- 2H-MoS2 (space group P63/mmc) with Nb replacing 4.17% of the Mo atoms (7.7×10²⁰ cm⁻³), bulk layered structure, periodically repeated neutral impurities, r2SCAN+rVV10 lattice of the pure host, spin-orbit coupling not included: r2SCAN on r2SCAN+rVV10 geometries (remark: not checked against measurements) number of free holes per dopant 1
- substitutional tin on an titanium site in a-Ti42C17N41, avg. over sites: RPBE on r2SCAN geometries (remark: not checked against measurements; a learned potential made the glass; some hops end in hardly any well; sites were chosen for an easy hop of the host's atom) barrier to hop into a neighbouring Ti vacancy 0.71 eV
- a free-standing (-111) film of 6 cation layers cut from monoclinic (P21/c) Hf0.5Zr0.5O2, Hf and Zr in alternate planes, 2×1 cell, bare: r2SCAN on r2SCAN+rVV10 geometries (remark: not checked against measurements) surface energy (mean of both faces) 1.2 J/m², energy relative to the bulk monoclinic (P21/c) phase 273.5 meV per cation, magnitude of the difference between its faces' vacuum levels 0.01 eV
- Ru(0001) with 1 ML of H in fcc sites, surface Ru atom (bonded to 2 H and 9 Ru; 0.1 Å below the adsorbate-free surface's top heavy atom) beside intact adsorbed NH2, surface concentration Γ = 0.99 nm⁻²: RPBE ΔSCF on r2SCAN+rVV10 geometries (remark: at best metastable, as a reacted form is lower; a bond of the surface opens) core-level Ru 3d5/2 binding energy (from the Fermi level, calibrated to one measured line) 279.68 eV, core-level Ru 3d5/2 binding-energy shift (relative to the substrate's own line) -0.32 eV
- thermal ALD recipe for Rh on Rh(111) that doses dicarbonyl(cyclopentadienyl)rhodium(I), O2 and NH3 in that order, doses: 10 Pa for 2 s then 100 Pa for 10 s then 100 Pa for 10 s, with 5 s purges: a mean-field microkinetic model on RPBE//rev-vdW-DF2 (worse than guessing on published processes) (remark: this model missed its lab check; the model has no sink for the precursor's carbon, so any that stays limits growth; self-limited growth, with solid C favoured) net Rh growth per cycle (200 °C) 1.3 atoms/nm²
- Ti(OMe)4 adsorbed on TiN(111), with a full layer of NH in the places of the next N, coverage 1.08 per nm², intact: r2SCAN+rVV10 (remark: not checked against measurements; an idealized termination; counts from the monomer, though the vapour can be largely dimers) adsorption energy (negative if bound) -0.70 eV
- ZnInGaO4 (indium gallium zinc oxide) (R3m), Li dopant on a Zn site, ordered structure, -1 charge state, defect concentration 1×10²⁰ cm⁻³, electron-phonon scattering neglected: HSE06 (partly with r2SCAN force constants) + T-matrix and Boltzmann transport (remark: the same calculation in r2SCAN missed its lab check on dopants that give free carriers; the real, disordered material conducts heat much less well) mean phonon-defect scattering rate from the mass change alone (0.5 THz) 0.0037 ns⁻¹, mean phonon-defect scattering rate from the mass change alone (1 THz) 0.059 ns⁻¹, mean phonon-defect scattering rate from the mass change alone (1.5 THz) 0.29 ns⁻¹, mean phonon-defect scattering rate from the mass change alone (2 THz) 0.93 ns⁻¹, mean phonon-defect scattering rate from the mass change alone (3 THz) 9.2 ns⁻¹, mean phonon-defect scattering rate from the mass change alone (4 THz) 25 ns⁻¹
- Si(001)-2×1 with H background coverage around the reaction site and one C atom just beneath that site, reaction Cl* + H* → HCl(g) (recombinative desorption) at neighbouring atoms of two dimers in one row (Si-Cl and Si-H), A = 2.36 nm² per surface cell: r2SCAN+rVV10 (remark: this method missed its lab check on barriers; the saddle may be that of another motion) activation barrier 3.09 eV, reverse barrier (from the adsorbed products) 0.07 eV, overall barrier (largest rise from any state to a later one, desorption included) 3.27 eV
- amorphous Si3N4 surface with 4.3 NH2 nm⁻² and 4.3 NH nm⁻², bis(cyclopentadienyl)ruthenium adsorbed on a full inhibitor layer of acetylacetone (enol) (bound by Hacac + NH2* → C5H7O2* + NH3; 3.4 per nm²), less one molecule per cell,, A = 1.16 nm² per cell: r2SCAN+rVV10 (remark: not checked against measurements; one patch of a glass that a learned potential made; the slab has a lower form) molecular adsorption energy (negative if bound) -0.74 eV
- zinc-blende gallium arsenide, Ba dopant on a Ga site, q = -1, Ba displaced from the lattice site after relaxation: DFT (PBEsol) (remark: its small supercell probably lowers the symmetry; from a small supercell, whose images affect the defect strongly; rough, as an atom is too loosely held to be harmonic) on-site force constant of Ba (softest direction) 3.7 eV/Å², on-site force constant of Ba (intermediate direction) 3.9 eV/Å², on-site force constant of Ba (stiffest direction) 10.5 eV/Å²
- N<sub>2</sub>H<sub>4</sub>* → 2 NH<sub>2</sub>* on F-precovered Mo(110) (7.1 F/nm²), supercell area of 1.12 nm²: harmonic transition-state theory on optB88-vdW//rev-vdW-DF2 (remark: the same calculation in rev-vdW-DF2 missed its lab check on clean surfaces' barriers; the layer rearranges into a higher form than its reference, and a lower one may exist) log10 of the forward rate constant in s⁻¹ (200 °C) 9.8, log10 of the forward rate constant in s⁻¹ (300 °C) 10.5, log10 of the forward rate constant in s⁻¹ (400 °C) 11.0, log10 of the backward rate constant in s⁻¹ (300 °C, per site at unit coverages) -8.2
- bare amorphous HfO2, etch step SOCl2(g) → Cl (on 1 Hf) + SOCl (on 1 Hf and 1 O) (SOCl2 breaking its S-Cl bond), 1.19 nm² cell: ωB97M-V//r2SCAN+rVV10 (remark: not checked against measurements; one patch of a glass that a learned potential made) adsorption energy before reaction (negative if bound) -1.44 eV, reaction energy (from the separated reactants to the product) -3.16 eV
- (In,Ta)-codoped Hf0.5Zr0.5O2 in the non-polar Pbcn phase, with In on 6.25% and Ta on 6.25% of cation sites, σ = 0, single SQS configuration, Hf14Zr14In2Ta2O64: r2SCAN+rVV10 volume per cation site 36.62 Å³
- isolated B⁰–Pd⁰ atom pair, lowest unrestricted SCF solution located: scalar-relativistic r2SCAN net number of unpaired spins (0.4 Å apart) 1, net number of unpaired spins (0.45 Å apart) 1, net number of unpaired spins (0.5 Å apart) 1, net number of unpaired spins (0.6 Å apart) 1, net number of unpaired spins (0.7 Å apart) 1, net number of unpaired spins (0.8 Å apart) 1
- clean RuAl(110) surface after uptake of 12.0 Cl atoms/nm², removal of one surface atom as Ru(g), surface area of 1.00 nm² per cell: rev-vdW-DF2//r2SCAN+rVV10 (remark: not checked against measurements; a rebuilt layer, which a real surface needn't reach; an upper bound; r2SCAN+rVV10's magnetism here may be an artefact) removal energy (at the easiest site found, with any ligands taken from the surface) 6.67 eV
- H interstitial in 1:1:2 (In:Ga:Zn) amorphous In-Ga-Zn oxide, averaged over oxygen sites bound to 2 indium, 1 gallium and 1 zinc atoms: r2SCAN meta-GGA (remark: a learned potential made the glass; not checked against measurements) energy relative to the average O site (charge +1) 0.20 eV